Calculated properties

r²SCAN with independent particles and G0W0's gap run on Al2MoO6 (#136) finished: polarization-dependent absorption edge shift = 0.37 eV, ion-clamped dielectric constant within the independent-particle approximation (IPA) = 5.17, photovoltaic efficiency limit for an absorber thickness of 500 nm = 1.8 %, abs. coeff. (589 nm) = 0.00 per μm
r²SCAN run on lanthanum(III) tungstate (#15) finished: Λ_50 at room temperature (phonon BTE, r2SCAN) = 18.6 nm, relative weight of four-phonon processes in the scattering of heat-conducting phonons at room temperature (r2SCAN Boltzmann transport) = 10.6 %
r²SCAN run on PbZrO4 (I41/a), (114) surface finished: E_surf = 1.23 J/m²
HSE run on Hf3TiSn4O12 (Pm) finished: volume = 14.0 Å^3/atom
r²SCAN with independent particles and HSE06's gap run on Pb3(BO3)2 (#2) finished: V_d = 17.2, polarization-dependent absorption edge shift = 0.46 eV, ion-clamped dielectric constant within the independent-particle approximation (IPA) = 4.23, photovoltaic efficiency limit for an absorber thickness of 500 nm = 1.7 %, abs. coeff. (589 nm) = 0.00 per μm
r²SCAN run on Ba7Ir6O19 (#12) finished: D_calc = 8.65 g/cm3, E_hull (compound itself excluded from the hull) = 1 meV per atom, atomisation energy per atom = 5.37 eV/atom
r²SCAN run on TiMo7 (P4/mmm) finished: volume = 15.6 Å^3/atom
r²SCAN run on YHf2N3 (#164) finished: D_calc = 10.88 g/cm3, E_hull (compound itself excluded from the hull) = 17 meV per atom, atomisation energy per atom = 7.18 eV/atom, total density of states (TDOS) at E_F = 0.25 per eV per atom
linear response in r²SCAN run on SrPd (#63) finished: EPC constant λ = 0.11
DD-r²SCANH with spin-orbit coupling run on NaInSi2O6 clinopyroxene finished: smallest vertical gap relative to the band gap E_g, both from DD-r2SCANH = 0.16 eV
HSE run on orthorhombic gadolinium scandate, temperature: 300 finished: relative contribution of four-phonon processes to the scattering of heat-carrying modes at room temperature, from the Boltzmann transport equation with HSE06 = 16.9 %, MFP below which phonons contribute 50% of κ_lat at room temperature (HSE06, BTE) = 46.3 nm
strained cells' levels (r²SCAN, without spin-orbit coupling) run on SbAs3Se6 (#11) finished: electron deformation potential = 3.0 eV
r²SCAN+rVV10 run on Zr10In3Bi3 (P-62m), (11-22) surface finished: E_surf = 1.64 J/m²
r²SCANh run on Ba2Ti6O11N2 (#8) (remark: without LO-TO splitting) finished: ω_max(Γ) = 880 cm^-1
r²SCAN run on Li2Ti3NbN6 (#12) finished: total magnetic moment per atom = 0.00 μB/atom
r²SCAN run on Ba4Si23 (Pm-3n) finished: D_calc = 3.58 g/cm3, E_hull (compound itself excluded from the hull) = 71 meV per atom, atomisation energy per atom = 4.41 eV/atom, total density of states (TDOS) at E_F = 0.58 per eV per atom
r²SCAN run on Ra4OF6 (#137) finished: D_calc = 6.60 g/cm3, E_hull (compound itself excluded from the hull) = 27 meV per atom, atomisation energy per atom = 5.03 eV/atom
Boltzmann equation in r²SCAN run on bismuth antimonate (#2) finished: Wigner coherence term as a fraction of the total lattice thermal conductivity at room temperature (r2SCAN, Boltzmann transport) = 18.44 %, ratio of maximum to minimum directional lattice thermal conductivity at room temperature from the Boltzmann transport equation with the r2SCAN functional = 1.43, lattice thermal conductivity along the least conductive direction at room temperature (BTE, r2SCAN) = 2.09 W m-1 K-1, mean phonon Γ/ω at room temperature (r2SCAN BTE) = 2.80 %, orientationally averaged κ_lat at room temperature from r2SCAN = 2.6 W m-1 K-1
r²SCAN run on SrRh6As4 (#187) finished: ⟨ε_2^inter⟩ (λ = 800–2500 nm) = 26.4, mean absorption cross section per unit volume of a small sphere in water at wavelengths from 700 to 1350 nm = 4.8 μm² per μm³, mean absorption cross section per unit volume of a small sphere in water at wavelengths from 400 to 700 nm = 13.2 μm² per μm³
Boltzmann equation in r²SCAN+rVV10 run on HfS3 (P21/m) finished: Wigner coherence term as a fraction of the total lattice thermal conductivity at room temperature (r2SCAN, Boltzmann transport) = 1.00 %, ratio of maximum to minimum directional lattice thermal conductivity at room temperature from the Boltzmann transport equation with the r2SCAN functional = 15.05, lattice thermal conductivity along the least conductive direction at room temperature (dispersion-corrected r2SCAN) = 1.62 W m-1 K-1, average frequency-normalised phonon broadening at room temperature from r2SCAN including dispersion interactions = 1.3 %, Tr(κ_L)/3 at room temperature from DFT (r2SCAN) and the Boltzmann transport equation = 12.42 W m-1 K-1
r²SCAN run on Lu3Fe7Co2 (R-3m), (10-14) surface finished: workfunction = 3.42 eV
r²SCAN run on yttrium pyrogermanate (#14) finished: formation enthalpy = -2.83 eV/atom
strained cells' stresses (r²SCAN) run on half-Heusler ScNiSb finished: longitudinal elastic constant c_l (input to AMSET) = 213 GPa
GGA-PBEsol run on Ga4Te (I4/m), (101) surface finished: workfunction = 4.33 eV
r²SCAN+DMFT at 600 K run on O'3-sodium nickelate (#12), double counting: following, kelvin: 600 finished: relative DMFT spectral weight of the magnetic ions at the poorer gap edge (taken as 0 for no gap or a gap set by a wide band) = 54 %
r²SCAN run on Pd6Ag3Sn (#12) finished: D_calc = 11.22 g/cm3, E_hull (compound itself excluded from the hull) = 2 meV per atom, atomisation energy per atom = 3.89 eV/atom, total density of states (TDOS) at E_F = 0.37 per eV per atom
r²SCAN run on Sc4TaRu5 (#166) finished: shear elastic modulus = 79 GPa, Young's modulus = 206 GPa
MPB, on r²SCAN run on PbTi2O5 (#5), gap: own finished: lower wavelength bound of a waveguide's anomalous-dispersion regime = 734 nm
r²SCAN, on the structure from HSEsol, of the electrons alone, at long wavelengths run on AgCdAlTe3 (#20) finished: n_r2SCAN = 2.750, r²SCAN-calculated refractive index anisotropy Δn = 0.027
HSE run on Sc2SnTe4 (#12) finished: calculated energy gap = 0.36 eV
an optimally tuned hybrid (PBE-based) run on Mg2Al2Se5 (#164) finished: tuned short-range Fock exchange fraction α = 40.5 %, spread of the Wannier function used for tuning = 2.20 Å²
r²SCAN run on CaEuTbNbO6 (#2) finished: Λ_50 at room temperature (phonon BTE, r2SCAN) = 22.1 nm, relative weight of four-phonon processes in the scattering of heat-conducting phonons at room temperature (r2SCAN Boltzmann transport) = 11.8 %